Simulation summary

Mn solute atom at the [001] symmetric tilt Σ5 (310) grain boundary in face-centred cubic Cu, Cu-site substitution at the site of greatest compression, GB area per solute 0.81 nm² / r2SCAN (remark: this method missed its lab check) / E$_{seg}$ vs. substitutional solute in bulk Cu (E$_{seg}$ < 0: segregation favored): 0.20 eV